DFT results

(0001) surface of β-Si$_{3}$N$_{4}$ bearing 6.0 NH$_{2}$ and 6.0 NH per square nanometer, band of the rock of CH3 bonded to N (mixed with the antisymmetric Hf-N stretch of N bonded to two C and Hf; the 3rd highest in wavenumber of 3 such; 2 modes per cell) at the reacting site after the step N-H* + Hf(NMe2)4 → N-Hf(NMe2)3* + HNMe2, cell covering 1.5 square nanometres by r²SCAN+rVV10 (remark: not checked against measurements; the product may have lower forms) => infrared intensity (per cell, field normal to the surface) 11 km/mol
Hf2CuGe4 in Cmcm, r2SCAN structure, axes c < a < b by LAK + Boltzmann transport with a constant mean free path (remark: the same calculation in r2SCAN missed its lab check; so anisotropic that a polycrystal's value can lie far from the mean) => apparent carrier density from the size of the mean Hall coefficient at 295 K 0.694 ×10²² cm⁻³, Hall mobility at 295 K per nm of mean free path 3.97 cm²/(V s)